First-principles data

With DFT-r2SCAN, we obtain for nitrogen at an interstitial site (N_i) in monoclinic HfO2 [P21/c, monoclinic] (net magnetization 1 μB (q = +2), 0 μB (q = +1)) (remark: the host also self-traps holes; from an extrapolated curve; such barriers missed their lab check, and real ones can be far lower) a classical barrier for hole capture at charge state +1 (configuration-coordinate diagram) of 0.05 eV and an E_b (Marcus), hole capture, q = +1 of 0.06 eV.